{"formula": "Y2SSe2 (010)", "sg": "No. 71", "case": "d_slab = 8.4 Å", "xc": "mBEEF", "electron affinity [eV]": 3.75}
{"formula": "Mg4Sn3Ge3O16", "sg": "No. 156", "case": "neutral O vacancy (next to 3 Ge and 1 Mg), 26-atom supercell, elemental reference states", "xc": "SCAN", "remark": "doubtful: it includes the strain energy of another functional's geometry", "E_f [eV]": 5.51}
{"formula": "La5GaAl2", "sg": "I4/mcm", "case": "neutral Al vacancy, 32-atom cell, from the pure elements", "xc": "HSE", "remark": "doubtful: it includes the strain energy of another functional's geometry", "E_f [eV]": 1.68}
{"formula": "Cr2GaC MAX phase", "case": "Pb on the Ga site, substitution level 1/8", "xc": "MACE-MPA-0 (machine-learned potential)", "substitution energy [eV]": 1.91}
{"formula": "6H-BaRuO3", "case": "F on the O site (site 1 of 2), substitution level 1/18", "xc": "GGA-PBEsol", "D(E) averaged from about 0.4 eV below to about 0.4 eV above EF [states/eV per atom]": 0.640}
{"formula": "FeCoSi", "case": "film with its surfaces parallel to the (010) planes, approximately 7 Å thick, with Rh on the outermost Co sites", "xc": "GGA-PBEsol", "vacuum work function [eV]": 5.04}
{"formula": "Ru4Ir4Ni (100)", "sg": "No. 139", "case": "d_slab = 8.0 Å", "xc": "SevenNet-l3i5 (machine-learned potential)", "surface formation energy [J m⁻²]": 2.56}
{"formula": "Zr8N2O3", "sg": "C2/m", "xc": "GGA-PBEsol", "Debye temperature (elastic) [K]": 516.2}